DFT results

Formula & Case & Method & Remark & Ionisation energy (face with the higher vacuum level) [eV] & Ionisation energy (face with the lower vacuum level) [eV] & Electron affinity (face with the higher vacuum level) [eV] & Electron affinity (face with the lower vacuum level) [eV] & Calculated band gap (counting any surface states) [eV] \\
\hline
a free-standing (111) film of 3 cation layers cut from monoclinic (P21/c) Hf0.5Zr0.5O2 & Hf and Zr in alternate planes, with 4 H2O taken up on each face per 49 Å² cell & HSE06 on r2SCAN+rVV10 geometries & not checked against measurements; sensitive to the arrangement of H; the k-mesh can miss a band edge & 7.16 & 7.05 & 1.45 & 1.34 & 5.71 \\